DFT results

SrB2O3(OH)2 in P21, non-spin-polarized; r²SCAN+rVV10; heat of formation -2.38 eV/atom